Formula, Symmetry, System, experiment, Method, Remark, Calculated energy band gap [eV]
Cs2TeO4, I4/mmm, in the unit cell of Rb2TeO4, -, HSE06, -, 3.02
ordered Sn0.75Ge0.25Se, Pm, -, -, HSE06, -, 0.95
NaLiZnGeSe4, Pc, -, -, r2SCAN, -, 2.23
lanthanum gold selenide LaAuSe2, Pnnm, -, -, GW (G₀W₀@r2SCAN), -, 2.27
titanium oxide TiO2, Pmn2_1, in the unit cell of HfO2, TiO2 (TiO2(B)): band gap 3.0 eV (n-type), HSE06, -, 3.29
LuC3O6H3, R3m, -, -, HSE06, -, 5.81
Pb2Zn2SSe3, R3m, -, -, GW (G₀W₀@r2SCAN), -, 0.91
Cd2MgS2Te, I-4m2, -, -, LDA, -, 0.93
Sr3S2Se, P-3m1, in the unit cell of Ba3S2Se, -, B3LYP, -, 3.82
CaLaCu4, Imm2, on the lattice of CaLaAu4, -, HSE06, -, 0.00
Zn2GaAl2, P2/m, on the lattice of Mg2GaAl2, -, vdW-DF-cx, -, 0.00
Lu3GaSiGe3O14, C2/m, -, -, r2SCAN, -, 2.76
lithium scandium tin oxide LiScSn2O6, R3, -, -, ωB97X, -, 9.32
ordered Ga0.75Al0.25As, P3m1, -, "Ga0.75Al0.25As (alloy, F-43m): band gap 1.81 eV (film, 300 K, direct, reflectivity)", mTASK, -, 1.69
stannite Cu2ZnGeSe4, I-42m, -, Cu2ZnGeSe4 (phase not stated): band gap 1.63 eV (direct), LDA, -, 0.00
ordered Sn0.5Ge0.25Si0.25, I2_12_12_1, -, -, LAK, -, 0.32
Sn3Ge2C, I-4m2, +2% [001] uniaxial strain, -, HSE12s, -, 0.00
Lu4C2SSe, P-6m2, -, -, HSE06, doubtful, 0.42
calcium oxide CaO2, Pa-3, -, -, HSE06, -, 5.80
manganese hafnium fluoride MnHfF6, R-3, -, -, HSE06, -, 5.94
InAl3SbAs3, P3m1, "(10-10) biaxial strain, ε = +1.5%", -, PBEsol, -, 0.21
Cu2Al2SeSTe2, C2, -, -, HISS, -, 2.31
zinc sulfide ZnS, P3m1, "(0001) biaxial strain, ε = +1.6%", "unstrained ZnS (β, zincblende, F-43m): band gap 3.84 eV", HSE06, -, 3.26
Nb4CuIn, I422, -, -, SCAN, -, 0.00